Calculated properties

Compound & Space group & Functional & Remark & net spin moment [Bohr magnetons per atom] & experimental value \\
\hline
BiFe3O6 & Pm & r²SCAN+U+rVV10 & - & 0.00 & - \\
SnGeTe2 & R-3m & r²SCAN+rVV10 & - & 0.00 & - \\
InTiIrO5 & P-1 & r²SCAN+U & - & 0.00 & - \\
triclinic Ta$_2$SbO$_7$ & P1 & r²SCAN+rVV10 & - & 0.00 & - \\
Ti5Fe3Rh5Sn5 & I-4m2 & LDA & - & 0.00 & - \\
cubic intermetallic Ag$_2$IrGa & Fm$\bar{3}$m & r2SCAN & - & 0.00 & - \\
rhombohedral Ba$_4$Y$_2$Ti$_4$O$_{15}$ (barium yttrium titanium oxide) & R3 & r2SCAN & - & 0.00 & - \\
cubic BaIrP (barium iridium phosphide) & P2$_1$3 & r2SCAN & - & 0.00 & - \\
hexagonal BaLa$_4$Si$_3$O$_{13}$ & P6$_3$ & r2SCAN & - & 0.00 & - \\
monoclinic NaAgSiF$_6$ & P2$_1$/c & r2SCAN & - & 0.00 & - \\
orthorhombic MoMn$_3$AlAs$_4$ (molybdenum manganese aluminum arsenide) & Cmc2$_1$ & r²SCAN+rVV10 & the magnetic order is undecided & 1.23 & - \\
hexagonal FeNiSi (iron nickel silicide) & P6$_3$/mmc & r2SCAN & - & 0.00 & - \\
tetragonal intermetallic MgWRh$_2$ & P4/mmm & r2SCAN & - & 0.00 & - \\
triclinic Fe$_4$Ti$_3$O$_{12}$ (iron titanium oxide) & P1 & r²SCAN+U & - & 0.00 & - \\
rhombohedral Sc$_3$InSe$_4$ (scandium indium selenide) & R$\bar{3}$m & r²SCAN+rVV10 & - & 0.00 & - \\
orthorhombic AlPS$_4$ (aluminum thiophosphate) & I222 & r²SCAN+rVV10 & - & 0.00 & - \\
rhombohedral intermetallic HfZrTi$_2$Mn$_8$ & R3m & r2SCAN & - & 0.67 & - \\
BiCoMn2O6 & P2/c & r²SCAN+U+rVV10 & - & 0.70 & - \\
rhombohedral BeTa$_2$O$_6$ (beryllium tantalum oxide) & R32 & r2SCAN & - & 0.00 & - \\
hexagonal intermetallic K$_2$Pt & P6$_3$/mmc & r²SCAN+rVV10 & - & 0.00 & - \\
orthorhombic Fe$_3$N (triiron nitride) & C222$_1$ & r2SCAN & - & 0.00 & Fe3N (ε, P6322): saturation moment per atom 1.49 μB (298 K) \\
orthorhombic Fe$_4$CoB$_3$ (iron cobalt boride) & Fmm2 & r2SCAN & - & 1.34 & - \\
tetragonal Sr$_3$PtTe$_4$ (strontium platinum telluride) & P4/nmm & r2SCAN & - & 0.00 & - \\
monoclinic CaZnHf$_2$N$_4$ (calcium zinc hafnium nitride) & Cm & r2SCAN & - & 0.00 & - \\
trigonal intermetallic Ta$_3$VMn$_8$ & P3m1 & r2SCAN & the magnetic order is undecided & 0.00 & - \\
IrHfAg2O5 & Pmn2_1, orthorhombic & r2SCAN & - & 0.00 & - \\
rhombohedral CoGeS$_4$ & R$\bar{3}$m & r²SCAN+rVV10 & the magnetic order is undecided & 0.04 & - \\
orthorhombic Ga$_2$N (gallium nitride) & P2$_1$2$_1$2 & r2SCAN & - & 0.00 & - \\
orthorhombic CaAg$_2$WS$_4$ (calcium silver tungsten sulfide) & Pma2 & r2SCAN & - & 0.00 & - \\
triclinic FeScGeSe$_5$ & P$\bar{1}$ & r²SCAN+rVV10 & - & 0.01 & - \\
orthorhombic Ba$_2$Ge (barium germanide) & Pnma & r2SCAN & - & 0.00 & - \\
CdFe2S4 & P-3m1 & r²SCAN+rVV10 & - & 0.00 & - \\